Computed values

According to DFT (r2SCAN), AgCuGa2O4 (P-6m2, hexagonal) has a shear modulus of 54.3 GPa, a Young's modulus of 147 GPa, a Poisson ratio of 0.35, a density of 6.81 g/cm³, a hydrostatic bulk modulus of 161 GPa and a universal anisotropy index of 5.0.
At the DFT (r2SCAN) level, ordered Mg2Ge0.5Si0.5 (P4/mmm, tetragonal) shows a shear modulus of 50.4 GPa, a Young's modulus of 117 GPa, a Poisson ratio of 0.16, a density of 2.57 g/cm³, a hydrostatic bulk modulus of 57.0 GPa and a universal anisotropy index of 0.00.
According to DFT (r2SCAN), Hf4BiAsP2 (P-6m2, hexagonal) has a shear modulus of 77.6 GPa, a Young's modulus of 195 GPa, a Poisson ratio of 0.25, a density of 11 g/cm³, a hydrostatic bulk modulus of 132 GPa and a universal anisotropy index of 0.61.
At the DFT (r2SCAN) level, AuSiAs (C2) shows a shear modulus of 43.4 GPa, a Young's modulus of 111 GPa, a Poisson ratio of 0.29, a density of 8.02 g/cm³, a hydrostatic bulk modulus of 72.4 GPa and a universal anisotropy index of 2.8.
At the r²SCAN+rVV10 level, SnSiO3 (R-3) shows a shear modulus of 45.4 GPa, a Young's modulus of 106 GPa, a Poisson ratio of 0.17, a density of 4.86 g/cm³, a hydrostatic bulk modulus of 24.7 GPa and a universal anisotropy index of 7.4.
According to DFT (r2SCAN), Ca2AgSn5 (I-42m) has a shear modulus of 11.5 GPa, a Young's modulus of 31.6 GPa, a Poisson ratio of 0.37, a density of 6.21 g/cm³, a hydrostatic bulk modulus of 37.2 GPa and a universal anisotropy index of 4.9.
According to DFT (r2SCAN), Mg2RhIr (Fm-3m, cubic) has a shear modulus of 71.7 GPa, a Young's modulus of 184 GPa, a Poisson ratio of 0.29, a density of 9.67 g/cm³, a hydrostatic bulk modulus of 143 GPa and a universal anisotropy index of 0.46.
According to DFT (r2SCAN), ThPd2Ge2 (I4/mmm, tetragonal) has a shear modulus of 48.7 GPa, a Young's modulus of 131 GPa, a Poisson ratio of 0.34, a density of 10.4 g/cm³, a hydrostatic bulk modulus of 139 GPa and a universal anisotropy index of 0.23.
According to r²SCAN+U, MgNi2O4 (Cmcm) has a shear modulus of 88.0 GPa, a Young's modulus of 229 GPa, a Poisson ratio of 0.30, a density of 5.47 g/cm³, a hydrostatic bulk modulus of 191 GPa and a universal anisotropy index of 0.46.
At the DFT (r2SCAN) level, Ir6ZnAl5 (Cmmm, orthorhombic) shows a shear modulus of 139 GPa, a Young's modulus of 351 GPa, a Poisson ratio of 0.27, a density of 14 g/cm³, a hydrostatic bulk modulus of 250 GPa and a universal anisotropy index of 0.01.
At the DFT (r2SCAN) level, YAlB4 (Pbam, orthorhombic) shows a shear modulus of 158 GPa, a Young's modulus of 368 GPa, a Poisson ratio of 0.16, a density of 4.32 g/cm³, a hydrostatic bulk modulus of 178 GPa and a universal anisotropy index of 0.68.
According to DFT (r2SCAN), Ca2MgZn4Si3 (P-4m2, tetragonal) has a shear modulus of 51.2 GPa, a Young's modulus of 124 GPa, a Poisson ratio of 0.21, a density of 4.06 g/cm³, a hydrostatic bulk modulus of 70.3 GPa and a universal anisotropy index of 0.06.
At the r²SCAN+rVV10 level, AuRhTe4 (P2/m) shows a shear modulus of 30.3 GPa, a Young's modulus of 73.0 GPa, a Poisson ratio of 0.20, a density of 8.52 g/cm³, a hydrostatic bulk modulus of 36.2 GPa and a universal anisotropy index of 1.2.
According to DFT (r2SCAN), YCu3Zn2 (Cmmm) has a shear modulus of 48.3 GPa, a Young's modulus of 126 GPa, a Poisson ratio of 0.31, a density of 7.44 g/cm³, a hydrostatic bulk modulus of 110 GPa and a universal anisotropy index of 0.06.
According to DFT (r2SCAN), Ti3CrCo2 (Cmmm, orthorhombic) has a shear modulus of 71.8 GPa, a Young's modulus of 183 GPa, a Poisson ratio of 0.27, a density of 6.40 g/cm³, a hydrostatic bulk modulus of 133 GPa and a universal anisotropy index of 0.07.
At the r²SCAN+rVV10 level, MnNbS5 (P21/m) shows a shear modulus of 25.1 GPa, a Young's modulus of 60.6 GPa, a Poisson ratio of 0.21, a density of 3.81 g/cm³, a hydrostatic bulk modulus of 29.6 GPa and a universal anisotropy index of 2.4.